Fe<sub>5</sub>Co<sub>4</sub>Si (space group R-3m, No. 166)
functional: r2SCAN
theoretical energy band gap: 0.00 eV

Ag<sub>6</sub>BiO<sub>8</sub>(CO<sub>3</sub>) (space group Imm2, No. 44)
functional: r2SCAN+rVV10
highest magnetic moment on any atom: 0.08 μB
μ<sub>0M</sub>: 0.02 T
abs(P(E<sub>F</sub>)): 12 %
energy of the lowest non-ferromagnetic order relative to the ferromagnetic state: 6 meV per magnetic atom